DFT results

With GW (G0W0@PBE), we obtain for cubic perovskite TiBaO₃ a computed smallest direct gap of 3.170 eV. As measured, TiBaO3 (Pm-3m) has a band gap of 3.41 eV (thermal gap from high-temperature equilibrium conductivity (above 600 C), conductivity minimum vs PO2).